Calculated properties

β-Si3N4(0001) terminated with 6.0 NH2/nm² and 6.0 NH/nm², etch step (*N)2(*NH)Si(NH2) + HF(g) + MeOH(g) → (*N)2(*NH)SiF + CH3OH(g) + NH3(g) (HF replacing NH2, with MeOH as the proton's relay), 1.50 nm² cell | transition-state theory on RPBE//r2SCAN+rVV10 (remark: r2SCAN+rVV10 missed its lab check on barriers; other bonds change too) | log10 of the rate constant (s⁻¹) from the adsorbed state at 25 °C: -11.7 | log10 of the rate constant (s⁻¹) from the adsorbed state at 250 °C: -1.0 | log10 of the rate constant (s⁻¹) from the adsorbed state at 600 °C: 4.7
α-cristobalite SiO2(101) with 4.9 single silanols per nm², reaction O-SiH2(NHtBu)* + iPrOH → O-SiH2(OiPr)* + tBuNH2 (co-reactant's ligand exchange; following O-H* + SiH2(NHtBu)2 → O-SiH2(NHtBu)* + tBuNH2; the grafted Si is bonded to one O of the surface), 1.63 nm² cell | transition-state theory on RPBE//r2SCAN+rVV10 (remark: r2SCAN+rVV10 missed its lab check on barriers; a higher saddle may lie on the way) | log10 of the rate constant (s⁻¹) for reaction from the adsorbed state at 100 °C: -2.1 | log10 of the rate constant (s⁻¹) for reaction from the adsorbed state at 200 °C: 0.9 | log10 of the rate constant (s⁻¹) for reaction from the adsorbed state at 300 °C: 2.8 | log10 of the rate constant (s⁻¹) for reaction from the adsorbed state at 400 °C: 4.1